DFT results

low-density a-InGaZnO$_4$ (ρ = 5.24 g/cm³), O atom (bonded to 1 In and 3 Zn; 2.56 Å from the defect) at interstitial H (charge -1; as a hydroxyl; nearest metals In at 2.4 Å, In at 2.5 Å, Zn at 2.6 Å, Zn at 2.8 Å and Ga at 3.1 Å) by LAK on r²SCAN geometries (remark: such values missed their lab check; a learned potential made the glass; metals trap two of the electrons, and in HSE06 such forms are almost never as stable as charge +1; includes a lasting rearrangement of the glass; the sign means little, as η is near 1) → C_Q (e²qQ/h) of ¹⁷O -1.28 MHz